Computed values

| crystal | space group | theory | result |
|---|---|---|---|
| hexagonal Ti6FeGa2 | No. 189 | DFT (r2SCAN) | number of electrons in occupied 4p states per Ga atom 2.7; occupied Ga 4p band centre relative to E_F -2.32 eV |
| CsKPtBi2 | Pmma | r2SCAN+rVV10 | number of electrons in occupied 6s states per Bi atom 1.8; centroid of the occupied Bi 6s PDOS (E_VBM = 0) -10.63 eV; number of electrons in occupied 6p states per Bi atom 3.7; centroid of the occupied Bi 6p PDOS (E_VBM = 0) -2.08 eV |
| rhombohedral Na2BiPuO6 | No. 146 | r2SCAN+U | number of electrons in occupied 6s states per Bi atom 1.7; centroid of the occupied Bi 6s PDOS (E_VBM = 0) -8.37 eV; number of electrons in occupied 6p states per Bi atom 1.2; centroid of the occupied Bi 6p PDOS (E_VBM = 0) -4.40 eV; number of electrons in occupied 6d states per Pu atom 1.7; centroid of the occupied Pu 6d PDOS (E_VBM = 0) -3.97 eV |
| trigonal Ba3Te2S | No. 164 | r2SCAN+rVV10 | number of electrons in occupied 5p states per Ba atom 6.0; centroid of the occupied Ba 5p PDOS (E_VBM = 0) -12.46 eV; number of electrons in occupied 5s states per Te atom 1.8; centroid of the occupied Te 5s PDOS (E_VBM = 0) -9.24 eV; number of electrons in occupied 5p states per Te atom 5.4; centroid of the occupied Te 5p PDOS (E_VBM = 0) -0.93 eV |
| tetragonal UPdPt6 | No. 123 | DFT (r2SCAN) | number of electrons in occupied 5d states per Pt atom 8.9; occupied Pt 5d band centre relative to E_F -3.38 eV |
| ZnCr2TiO6 | R3 | r2SCAN+U | number of electrons in occupied 2p states per O atom 5.0; centroid of the occupied O 2p PDOS (E_VBM = 0) -3.58 eV |
| triclinic C17H14AuClN2 | No. 2 | r2SCAN+rVV10 | number of electrons in occupied 2p states per N atom 2.9; centroid of the occupied N 2p PDOS (E_VBM = 0) -6.28 eV; number of electrons in occupied 1s states per H atom 0.7; centroid of the occupied H 1s PDOS (E_VBM = 0) -6.06 eV; number of electrons in occupied 5d states per Au atom 9.5; centroid of the occupied Au 5d PDOS (E_VBM = 0) -2.52 eV |
| tetragonal W2MoMn5B2 | No. 127 | DFT (r2SCAN) | number of electrons in occupied 2p states per B atom 2.8; occupied B 2p band centre relative to E_F -4.20 eV |
| Sn(PF6)F | P1 | r2SCAN+rVV10 | number of electrons in occupied 5s states per Sn atom 1.8; centroid of the occupied Sn 5s PDOS (E_VBM = 0) -2.36 eV; number of electrons in occupied 5p states per Sn atom 0.7; centroid of the occupied Sn 5p PDOS (E_VBM = 0) -3.54 eV; number of electrons in occupied 3p states per P atom 0.8; centroid of the occupied P 3p PDOS (E_VBM = 0) -7.12 eV |
| Pt5Cu2Ge | Pbam | DFT (r2SCAN) | number of electrons in occupied 4p states per Ge atom 2.8; occupied Ge 4p band centre relative to E_F -5.32 eV |
| orthorhombic Cs2CdHfS4 | No. 70 | r2SCAN+rVV10 | number of electrons in occupied 5p states per Cs atom 6.0; centroid of the occupied Cs 5p PDOS (E_VBM = 0) -7.30 eV; number of electrons in occupied 4d states per Cd atom 10; centroid of the occupied Cd 4d PDOS (E_VBM = 0) -7.41 eV; number of electrons in occupied 5d states per Hf atom 2.9; number of electrons in occupied 3p states per S atom 4.9 |
| tetragonal TaV2Sn | No. 123 | DFT (r2SCAN) | number of electrons in occupied 5p states per Sn atom 3.1; occupied Sn 5p band centre relative to E_F -3.81 eV |
| trigonal PdSb2O6 | No. 162 | DFT (r2SCAN) | number of electrons in occupied 4d states per Pd atom 8.4; centroid of the occupied Pd 4d PDOS (E_VBM = 0) -1.67 eV; number of electrons in occupied 5s states per Sb atom 0.7; centroid of the occupied Sb 5s PDOS (E_VBM = 0) -8.65 eV; number of electrons in occupied 5p states per Sb atom 1.1; centroid of the occupied Sb 5p PDOS (E_VBM = 0) -5.25 eV |
| triclinic CsK2B4PO10 | No. 2 | DFT (r2SCAN) | number of electrons in occupied 5p states per Cs atom 5.9; centroid of the occupied Cs 5p PDOS (E_VBM = 0) -6.42 eV; number of electrons in occupied 3p states per K atom 6.0; centroid of the occupied K 3p PDOS (E_VBM = 0) -11.32 eV; number of electrons in occupied 2p states per B atom 1.1; centroid of the occupied B 2p PDOS (E_VBM = 0) -5.38 eV |
| Zr6SnBi2 | P-62m | DFT (r2SCAN) | number of electrons in occupied 4d states per Zr atom 3.2; occupied Zr 4d band centre relative to E_F -1.85 eV; number of electrons in occupied 5s states per Sn atom 1.3; occupied Sn 5s band centre relative to E_F -8.45 eV; number of electrons in occupied 5p states per Sn atom 3.0; occupied Sn 5p band centre relative to E_F -3.09 eV |
| orthorhombic NiPt3Ga | No. 63 | DFT (r2SCAN) | number of electrons in occupied 4p states per Ga atom 2.3; occupied Ga 4p band centre relative to E_F -4.93 eV |
| orthorhombic KSrNb2O6F | No. 71 | DFT (r2SCAN) | number of electrons in occupied 3p states per K atom 6.0; centroid of the occupied K 3p PDOS (E_VBM = 0) -11.64 eV; number of electrons in occupied 4d states per Nb atom 2.6; centroid of the occupied Nb 4d PDOS (E_VBM = 0) -3.73 eV; number of electrons in occupied 2p states per O atom 4.9; centroid of the occupied O 2p PDOS (E_VBM = 0) -2.34 eV |
| Cs5Np2F12 | P-1 | r2SCAN+U | number of electrons in occupied 2p states per F atom 5.6; occupied F 2p band centre relative to E_F -5.19 eV |
| monoclinic RaCuS3 | No. 4 | r2SCAN+rVV10 | number of electrons in occupied 3d states per Cu atom 9.6; occupied Cu 3d band centre relative to E_F -2.63 eV; number of electrons in occupied 3p states per S atom 4.8; occupied S 3p band centre relative to E_F -2.98 eV |
| Ba3GeN | C2/m | r2SCAN+rVV10 | number of electrons in occupied 2p states per N atom 4.7; centroid of the occupied N 2p PDOS (E_VBM = 0) -1.99 eV |
| TmCu2Si2 | I4/mmm | DFT (r2SCAN) | number of electrons in occupied 5d states per Tm atom 2.4; occupied Tm 5d band centre relative to E_F -3.20 eV; number of electrons in occupied 3d states per Cu atom 9.7; occupied Cu 3d band centre relative to E_F -4.00 eV; number of electrons in occupied 3p states per Si atom 3.3; occupied Si 3p band centre relative to E_F -3.86 eV |
| trigonal RbKNbF6 | No. 163 | DFT (r2SCAN) | number of electrons in occupied 4p states per Rb atom 6.0; centroid of the occupied Rb 4p PDOS (E_VBM = 0) -11.64 eV; number of electrons in occupied 3p states per K atom 6.0; centroid of the occupied K 3p PDOS (E_VBM = 0) -14.38 eV; number of electrons in occupied 4d states per Nb atom 2.5; centroid of the occupied Nb 4d PDOS (E_VBM = 0) -5.67 eV |
| cubic Rh2TiIn | No. 225 | DFT (r2SCAN) | number of electrons in occupied 4d states per Rh atom 8.4; occupied Rh 4d band centre relative to E_F -3.15 eV; number of electrons in occupied 3d states per Ti atom 2.7; occupied Ti 3d band centre relative to E_F -2.83 eV; number of electrons in occupied 5s states per In atom 1.1; occupied In 5s band centre relative to E_F -7.14 eV |
| Ta3VRu2 | P4/mmm | DFT (r2SCAN) | number of electrons in occupied 5d states per Ta atom 3.9; occupied Ta 5d band centre relative to E_F -3.03 eV; number of electrons in occupied 3d states per V atom 4.0; occupied V 3d band centre relative to E_F -1.54 eV; number of electrons in occupied 4d states per Ru atom 7.3; occupied Ru 4d band centre relative to E_F -3.60 eV |
| C10H6O4 | Fdd2 | r2SCAN+rVV10 | number of electrons in occupied 2p states per C atom 2.6; centroid of the occupied C 2p PDOS (E_VBM = 0) -5.02 eV; number of electrons in occupied 1s states per H atom 0.7; centroid of the occupied H 1s PDOS (E_VBM = 0) -6.48 eV; number of electrons in occupied 2p states per O atom 4.3; centroid of the occupied O 2p PDOS (E_VBM = 0) -4.42 eV |
| Y2FeAl4Ge2 | I4/mmm | DFT (r2SCAN) | number of electrons in occupied 4d states per Y atom 2.3; occupied Y 4d band centre relative to E_F -2.46 eV; number of electrons in occupied 3d states per Fe atom 7.2; occupied Fe 3d band centre relative to E_F -1.71 eV; number of electrons in occupied 3p states per Al atom 2.1; occupied Al 3p band centre relative to E_F -3.69 eV |
| cubic Sr2NiCmO6 | No. 225 | r2SCAN+U | number of electrons in occupied 3d states per Ni atom 8.1; centroid of the occupied Ni 3d PDOS (E_VBM = 0) -2.95 eV; number of electrons in occupied 6d states per curium atom 1.7; centre of the filled Cm 6d band with respect to the valence band maximum -3.33 eV; number of electrons in occupied 5f states per curium atom 6.8; centre of the filled Cm 5f band with respect to the valence band maximum -2.04 eV |
| Mg2Zn3Al2 | C2/m | DFT (r2SCAN) | number of electrons in occupied 3d states per Zn atom 10; occupied Zn 3d band centre relative to E_F -7.73 eV; number of electrons in occupied 3p states per Al atom 3.0; occupied Al 3p band centre relative to E_F -3.66 eV |
| monoclinic Y2Ga2Al3 | No. 12 | DFT (r2SCAN) | number of electrons in occupied 3p states per Al atom 2.1; occupied Al 3p band centre relative to E_F -3.12 eV |
| C4H7N3O5S | Cc | r2SCAN+rVV10 | number of electrons in occupied 2p states per N atom 3.9; centroid of the occupied N 2p PDOS (E_VBM = 0) -5.97 eV; number of electrons in occupied 3p states per S atom 1.3; centroid of the occupied S 3p PDOS (E_VBM = 0) -6.21 eV |
| tetragonal Nb9Co4Ge | No. 140 | DFT (r2SCAN) | number of electrons in occupied 4p states per Ge atom 2.9; occupied Ge 4p band centre relative to E_F -3.75 eV |
| orthorhombic Y2Rh4Ge3 | No. 64 | DFT (r2SCAN) | number of electrons in occupied 4d states per Y atom 2.0; occupied Y 4d band centre relative to E_F -2.88 eV; number of electrons in occupied 4d states per Rh atom 8.4; occupied Rh 4d band centre relative to E_F -2.83 eV; number of electrons in occupied 4s states per Ge atom 1.3; occupied Ge 4s band centre relative to E_F -9.57 eV |